First-principles data

With PBEsol, we obtain for Li and V co-doped wurtzite AlN (4.17% and 4.17% of cation sites, respectively) (zero external stress, single Al<sub>44</sub>Li<sub>2</sub>V<sub>2</sub>N<sub>48</sub> SQS cell, lowest-lying free (unconstrained) switching path found, 48-f.u. cell) (remark: not checked against measurements) an activation barrier for ferroelectric switching of 81.5 meV per formula unit. With optB88-vdW//rev-vdW-DF2, we obtain for Al(CH<sub>3</sub>) adsorbed on (110)-oriented, Al/Ni-terminated NiAl after prior adsorption of 7.5 Cl atoms per nm² (surface cell area 0.94 nm²) (remark: the same calculation in rev-vdW-DF2 missed its lab check on clean surfaces) a reaction energy of formation from solid aluminum, gaseous CH<sub>4</sub> and gaseous H<sub>2</sub> of -1.13 eV and an adsorption energy difference from the bare surface (positive if weaker) of -0.74 eV. Measurements on CoSi (P213) find a work function of 4.87 eV (polycrystal). Calculations on the (201) surface of CoSi [P213] (outer planes as cut: Co/Co/Si/Si at depths of 0.0/0.2/0.3/0.6 Å) with optB88-vdW//rev-vdW-DF2 (remark: not checked against measurements) yield a workfunction of 4.64 eV. Calculations on the reaction Ir(cyclo[C(CHCH3)CHCHCHCH])* → Ir* + cyclo[C(CHCH3)CHCHCHCH]* on Ir(211) with rev-vdW-DF2 (remark: this method missed its lab check; the saddle has no imaginary mode on a rigid slab) yield an E<sub>a</sub> from the adsorbed reactant of 0.97 eV. With r²SCAN+rVV10 on rev-vdW-DF2 geometries, we obtain for an ordered monolayer of the thiol C12H23F3S (R-SH → RS* + ½ H2, R = 12,12,12-trifluorododecyl) on bare Cu(111) (3.64 molecules per nm², 1 per cell) (remark: not checked against measurements) a substrate workfunction (WF) before SAM deposition of 4.95 eV. With DD-r²SCAN, we obtain for La-site Co in A-type lanthana (lowest-energy configuration for each charge state) (remark: the supercell may bias an open shell's anisotropy; not checked against measurements) a sensitivity of the defect formation energy to biaxial tensile strain in the (001) plane, charge state -2, electron chemical potential at the VBM of -104 meV/%, a strain derivative of the defect formation energy for uniaxial stress along [100] (tensile strain positive), charge state -2, E<sub>F</sub> at the VBM, minimum over defect orientations of -27 meV/% and a strain coefficient of the formation energy (tension positive) for uniaxial loading along [100] with free lateral relaxation, most positive over orientations, charge -2, Fermi level at E<sub>V</sub> of -13 meV/%. Calculations on interstitial Cl in 1T-HfS2 [P-3m1] with HSE06 (remark: a lower state may be missing; the guest may have taken a host atom's site; this method missed its lab check) yield a (+/-) thermodynamic transition level above the valence band edge of 1.35 eV and a (+/-) thermodynamic transition level below the conduction band edge of 0.49 eV. Calculations on a regular Si-O bond near the interface of HfO2/SiO2 on Si0.75Ge0.25(001) strained to Si (0.5 Å into the amorphous SiO2 from interface 1, the upper (001) face of Si0.75Ge0.25 against SiO2, total charge 0, reaction: Si-O + H2O → Si-OH + H-O) with r2SCAN (remark: one path at one site in one model; the end differs between HSE06 and r2SCAN; not checked against measurements) yield an E<sub>FS</sub> relative to neutral site + H<sub>2</sub>O(g) of 0.38 eV. Calculations on H<sub>2</sub>O<sub>2</sub> adsorbate on clean α-quartz SiO<sub>2</sub>(0001), siloxane-terminated (molecular adsorption, coverage 0.70 nm⁻²) with r²SCAN+rVV10 yield a deformation energy of the surface of 0.01 eV, a molecular deformation energy on adsorption of 0.00 eV, an adsorbate-surface interaction energy relative to the deformed fragments of -0.31 eV, a change in nonlocal dispersion energy on adsorption of -0.11 eV, a zero-point vibrational energy difference upon adsorption of 0.03 eV and a highest harmonic wavenumber of the adsorbate of 3754 1/cm. With r²SCAN-D4//ωB97X-D3(BJ), we obtain for the gas-phase ion-pair formation e⁻ + SnMeBr3 → SnBr3⁻ + CH3⁺ + e⁻ (remark: not checked against measurements) a reaction threshold energy from thermochemistry at 0 K of 8.72 eV. Calculations on an In atom (neighbours O at 2.10, 2.13, 2.15, 2.15 and 2.23 Å; nearest metal Ga at 3.18 Å; 3.82 Å from the defect) at an O vacancy holding one H (charge 0; as H on metal; the missing O was bonded to 3 In and 1 Ga; nearest metals Ga at 1.8 Å, In at 2.2 Å, In at 2.4 Å, In at 2.8 Å and Ga at 3.0 Å) in amorphous In-Ga-O with In:Ga = 1:2 with HSE06 on r²SCAN geometries (remark: a learned potential made the glass; this form is never the stable one in HSE06) yield a s contribution to the local spin moment in the PAW sphere of 0.003 electrons, a spin-up minus spin-down p occupancy of the atom's PAW sphere of 0.002 electrons and a spin-up minus spin-down d occupation in the atom's PAW sphere of 0.001 electrons. Calculations on the gas-phase dissociative electron attachment e⁻ + SiMe3(OEt) → SiMe3 + OEt⁻ with ωB97M-V//ωB97X-D3(BJ) (remark: not checked against measurements) yield a reaction threshold energy from thermochemistry at 0 K of 3.51 eV. Calculations on Al-site Hf in alpha-aluminum oxide [R-3c] (lowest-energy configuration for each charge state) with DD-r²SCAN (remark: not checked against measurements) yield a lowest principal elastic dipole moment at charge -1 and E<sub>F</sub> = E<sub>v</sub> (positive sign: defect expands the lattice) of 15.3 eV, an elastic dipole P<sub>mid</sub> (intermediate eigenvalue, positive for outward expansion of the crystal), charge -1, E<sub>F</sub> = VBM of 36.3 eV and a largest principal value of the elastic dipole tensor in charge state -1 with the Fermi level at the VBM (positive for lattice expansion) of 36.3 eV. Calculations on C54 TiSi2 [Fddd] with RPBE//rev-vdW-DF2 yield a heat of formation at 298 K from harmonic phonons of -0.523 eV atom⁻¹. With LAK ΔSCF on r²SCAN geometries, we obtain for a Zr atom (bonded to 4 O at 2.18 to 2.74 Å, 1 N at 2.19 Å and 1 Al at 3.12 Å; bonded to the added Al; 2.5 Å into the orthorhombic Hf0.5Zr0.5O2 from the electrode's outer plane that the polarization points towards) at Al on Ti's site (in the electrode's outer plane that the polarization points towards) in a stack of orthorhombic Hf<sub>0.5</sub>Zr<sub>0.5</sub>O<sub>2</sub> sandwiched between two TiN(111) electrodes (remark: atoms' shifts narrowly missed their lab check; one small model of the interface; includes a wider rearrangement of the stack; atoms move off their sites; the stack's own moments are left out; without the defect, a final state screened by an electron from the metal, up to 1 eV under the poorly screened one; a final state screened by an electron from the metal, up to 1 eV under the poorly screened one) a Zr 3d binding energy shift with respect to the same atom without the defect of -0.29 eV. Calculations on B on Si's site next to interstitial Mn in diamond cubic Si [Fd-3m] (charge 0, spin 2, about Cs symmetry, nucleus: Si with 4 Si at 2.36 to 2.41 Å and 1 Mn at 2.76 Å, 2.76 Å from the atom with the most spin) with HSE06 (remark: the isotropic part lacks core polarization) yield an isotropic hyperfine constant a(²⁹Si) of -5.80 MHz and a ²⁹Si anisotropic hyperfine parameter b (with A∥ = a + 2b) of -1.41 MHz. Calculations on the reaction [C6H5N]H* + Hf(NMe2)4 → [C6H5N]Hf(NMe2)3* + HNMe2 (Hf(NMe2)4 = tetrakis(dimethylamido)hafnium) at a full inhibitor layer of aniline (bound by aniline + OH* → C6H6N* + H2O; 4.2 per nm²) on amorphous HfO2 with 6.7 OH per nm² (1.19 nm² cell) with r²SCAN+rVV10 (remark: not checked against measurements; a higher saddle may lie on the way; an unconfirmed saddle; one patch of a glass that a learned potential made) yield a ΔE‡ relative to the separated reactants of 1.00 eV and an E<sub>TS</sub> − E<sub>IS</sub>, with the adsorbed state as initial state (IS) of 1.72 eV. Measurements on ZrAl3 (phase not stated) find a work function of 3.31 eV (1400 K, approximate). Calculations on a (112) slab of zirconium trialuminide (ZrAl<sub>3</sub>) [I4/mmm] (outer planes as cut: Al2/AlZr/Al2/AlZr at depths of 0.0/0.7/1.3/2.0 Å, axes: 4.0 × 4.0 × 17.3 Å) with r²SCAN+rVV10//rev-vdW-DF2 (remark: not checked against measurements) yield a workfunction of 4.30 eV. With r²SCAN ΔSCF, we obtain for Si-site B neighboring N-site C in β-silicon nitride [P6<sub>3</sub>/m] (charge 0, on the N site with 3 Si at 1.73 Å, atom: Si with 3 N at 1.72 to 1.74 Å and 1 C at 1.89 Å, 1.9 Å from the defect) (remark: such values missed their lab check; the frozen core may make Si's shifts 10 to 20% too large) a binding-energy shift of the Si 2p photoemission peak from its position in the defect-free material of -0.34 eV, an initial-state Si 2p binding-energy shift with respect to the pristine crystal of -0.21 eV and a final-state relaxation contribution to the Si 2p BE shift from the perfect-lattice value of -0.13 eV. Calculations on antipolar orthorhombic (Pbca) ZrO<sub>2</sub> doped with 3.12 cat.% Zn, charge-compensated by oxygen vacancies on 1.56% of the O sites (unstressed, disorder represented by a single Zr<sub>31</sub>ZnO<sub>63</sub> quasirandom cell) with HSE06 on r²SCAN+rVV10 geometries (remark: not checked against measurements) yield a relative energy (polar Pca2_1 phase = 0) of -2.8 meV per formula unit. Calculations on interstitial H near the interface of Si3N4 on Si(001) (0.5 Å into the Si from interface 1, bonded to 1 N at charge +1, bonded to 1 Si at charge -1) with r2SCAN (remark: one site in one model; shallow levels aren't counted; its depth differs with its charge) yield a stable defect charge at E<sub>F</sub> − E<sub>V</sub> = 0, with E<sub>V</sub> that of Si of 1 e and a stable defect charge at the n-type limit of the Si gap (E<sub>F</sub> = E<sub>CBM</sub>) of -1 e. Calculations on a vacancy of Se beside a vacancy of Se across the layer in free-standing monolayer GeSe (puckered) with r²SCAN+rVV10+SOC (remark: an unsure charge correction; such values missed their lab check) yield a (2+/+) thermodynamic transition level above the valence band edge of -0.71 eV, a (2+/+) thermodynamic transition level below the conduction band edge of 2.28 eV and a vacuum-referenced (+2/+1) charge transition level of -5.68 eV. Calculations on a neutral Ti atom interacting with a neutral Xe atom in vacuum (energetically most favorable electronic state identified) with scalar-relativistic r²SCAN yield an ε<sub>HOMO</sub>(R = 2 Å) of -2.79 eV, an ε<sub>HOMO</sub>(R = 2.2 Å) of -2.75 eV, an ε<sub>HOMO</sub>(R = 2.4 Å) of -2.73 eV, an ε<sub>HOMO</sub>(R = 2.6 Å) of -2.72 eV, an ε<sub>HOMO</sub>(R = 2.8 Å) of -2.72 eV and an ε<sub>HOMO</sub>(R = 3 Å) of -2.72 eV. Calculations on C-site Ge in silicon carbodiimide nitride (Si<sub>2</sub>CN<sub>4</sub>) [Aea2] with r2SCAN (remark: this charge state isn't settled) yield a d<sub>NN</sub>(Ge–N) at q = -4 of 1.82 angstrom and an off-centre displacement of the Ge atom at charge -4 of 1.43 angstrom. With ωB97X-D3(BJ), we obtain for the gas-phase abstraction IrH(CO)4 + OH → Ir(CO)4 + H2O a partial atomic charge (Hirshfeld) on Ir in product 1 of -0.04 e, an interatomic distance R(O-H) of the newly created bond in the second product of 0.96 angstrom, a second-product Mayer bond order for the newly created O–H bond of 1.00 and a Hirshfeld atomic charge of O in the second reaction product of -0.33 e. With LAK, we obtain for RuSb [Pnma] (r2SCAN-relaxed structure, b < a < c) a ⟨v<sub>F</sub>⟩ of 3.77 ×10⁵ m/s. Calculations on O on As's site in cubic BAs [F-43m] (charge +1, O relaxed off the site, no free-carrier scattering) with PBEsol (partly with r²SCAN force constants) + T-matrix and Boltzmann transport (remark: the same calculation in r2SCAN missed its lab check on dopants that give free carriers; rough, as it's largely extrapolated to long waves; from a small supercell, whose images affect the defect strongly) yield a κ<sub>ph</sub> (T = 300 K, n<sub>def</sub> = 1 × 10²¹ cm⁻³) of 30.4 W/m·K. With r²SCAN+rVV10, we obtain for the reaction Mo(NMe2)4 → C8H23MoN4* + H* (by C-H scission, on the surface's metal atoms; Mo(NMe2)4 = tetrakis(dimethylamido)molybdenum) at a full inhibitor layer of butanethiol (bound by BuSH → C4H9S* + ½ H2; 5.6 per nm²) on bare TiN(100) (1.78 nm² cell) (remark: not checked against measurements; from a constrained structure, not a true saddle; its electronic state is in doubt; the reference layer relaxed to a lower form) a ΔE‡ relative to the separated reactants of 5.64 eV, an E<sub>TS</sub> − E<sub>IS</sub>, with the adsorbed state as initial state (IS) of 6.22 eV and a change in transition-state energy due to the inhibitor (inhibited − uninhibited, most favorable site on each) of 8.60 eV. With r²SCAN+rVV10, we obtain for polar orthorhombic (Pca21) ZrO<sub>2</sub> with Gd on 6.25% of the cation sites and compensating vacancies on 1.56% of the O sites (unstressed, disorder represented by a single Zr<sub>30</sub>Gd<sub>2</sub>O<sub>63</sub> quasirandom cell) (remark: not checked against measurements) a mean high-frequency relative permittivity of 4.98. Calculations on gaseous Ru(allyl) (name: (allyl)ruthenium) with ωB97M-V//ωB97X-D3(BJ) (remark: a ground state's spin is unsure; spin-contaminated; lacks the spin-orbit correction) yield a ruthenium 4d content of the orbital containing the added electron in the relaxed negative ion of 89 %, a ruthenium 5s content of the orbital containing the added electron in the relaxed negative ion of 6 % and a r<sub>rms</sub> (added-electron orbital, anion at its optimized geometry) of 1.2 angstrom. With PBE0-D3(BJ)//ωB97X-D3(BJ), we obtain for gaseous BH(NH2) (name: amidohydridoboron) (remark: not checked against measurements; more diffuse functions might bind the anion more; the ion is at best metastable) an adiabatic electron affinity of -0.28 eV and a vertical electron detachment energy of the anion of -0.05 eV. Calculations on the loss of one H atom from adsorbed CH<sub>3</sub>CH<sub>2</sub>CH<sub>2</sub> to the Ru(0001) surface, leaving CH<sub>3</sub>CHCH<sub>2</sub>* and H* with rev-vdW-DF2 (remark: this method missed its lab check) yield an E<sub>a</sub> from the adsorbed reactant of 0.12 eV.